Simulation summary

cleavage of adsorbed CH3CH2OH to adsorbed CH3CHOH plus adsorbed H on Mo(110) precovered to 1.1 PhMe per nm², surface cell area 1.75 nm² by harmonic transition-state theory on RPBE//rev-vdW-DF2 => 200 °C forward rate constant, log10(k/s⁻¹) 4.9, 300 °C forward rate constant, log10(k/s⁻¹) 6.2, 400 °C forward rate constant, log10(k/s⁻¹) 7.1, common logarithm of the rate constant of the back reaction in s⁻¹ per site, at 300 °C and unit coverages 3.9
reaction CHC(O)CHC(CH)O* + O* → CHC(O)CC(CH)O* + OH* on the Ir(100) surface by harmonic transition-state theory on RPBE//rev-vdW-DF2 => log₁₀(k_1/s⁻¹), forward step, per site with θ = 1 for each adsorbed reactant, T = 200 °C -3.3, log₁₀(k_1/s⁻¹), forward step, per site with θ = 1 for each adsorbed reactant, T = 300 °C -0.5, log₁₀(k_1/s⁻¹), forward step, per site with θ = 1 for each adsorbed reactant, T = 400 °C 1.6, common logarithm of the rate constant of the back reaction in s⁻¹ per site, at 300 °C and unit coverages -9.0
dissociation of adsorbed HCOOH into adsorbed HCOO and H on F-precovered Rh(111) (9.9 F atoms per nm²), surface cell area 1.01 nm² by harmonic transition-state theory on r2SCAN+rVV10//rev-vdW-DF2 (remark: the same calculation in rev-vdW-DF2 missed its lab check on clean surfaces' barriers; the barrier may be too high, as the path starts above the reactants' lowest state; the slab's lower magnetic state isn't used) => 200 °C forward rate constant, log10(k/s⁻¹) -0.8, 300 °C forward rate constant, log10(k/s⁻¹) 1.5, 400 °C forward rate constant, log10(k/s⁻¹) 3.2, common logarithm of the rate constant of the back reaction in s⁻¹ per site, at 300 °C and unit coverages 5.2